| Compound | Space group | Theory | N(E) within ~0.4 eV of E_F [states/eV per atom] |
|---|---|---|---|
| ScB12 | Fm-3m | LDA | 0.079 |